DFT-PBEsol run on Be3Cd3S2Se4 in P3m1 (remark: doubtful) finished: total (electronic + ionic) dielectric constant = 10